Compound	Symmetry	Case	Theory	Al Bader charge q (ground state) [e]	Defect-induced change in the Bader charge on aluminum [e]
alpha-Al₂O₃	R3̄c	substitutional rhodium on the aluminum site (Rh(Al)), charge 0, atom: Al with 6 O at 1.85 to 2.01 Å, 2.6 Å from the defect	r2SCAN	2.51	0.00